* SnGeO2 (space group Cmc21): optB88-vdW hole effective mass (harmonic mean over directions) 1.228 mₑ
* 1T-PtSe₂: DFT (LDA) (remark: doubtful) avg. Fermi velocity vF 4.372 10⁵ m/s
* HfZr₂TiN₄ (space group C2/m): DFT-r2SCAN ΔHf -2.0 eV per atom
* CeGdCuO₄ (space group Cmcm): DFT-PBEsol ΔHf -2.7 eV per atom
* BiNbSe₄, 2D sheet, uniaxially strained in-plane by +1.5%, normal to a shortest lattice vector: DFT-PBEsol E_vac − EF 5.5 eV
* Cd3Al2SnO8 (space group Cm): MACE-MPA-0 (machine-learned potential) lowest zone-center optical phonon frequency (negative if imaginary) 64.76 cm⁻¹
* ScTlSe₂ (space group R3̄m), -3.6% uniaxial strain parallel to [0001]: DFT-PBEsol (remark: without LO-TO splitting) maximum zone-center phonon frequency (no LO-TO splitting) 259 cm⁻¹
* CdMn₃Se₄ (space group P3m1), under biaxial strain of +0.8% in the (0001) plane: optB86b-vdW+U maximum local spin moment 4.602 μ_B
* BePbN₂ (space group P6̄m2): DFT (LDA) avg. Fermi velocity vF 2.148 10⁵ m/s
* zincblende GeC: DFT-PBEsol average electron effective mass 0.32 mₑ
* MnCu₂ (space group Pnma): DFT (LDA) net magnetic moment μ 0.0 μ_B/atom
* HfWO₄ (space group P4/mmm): PET-MAD-S 1.6 (machine-learned potential) V/N 10 A^3/atom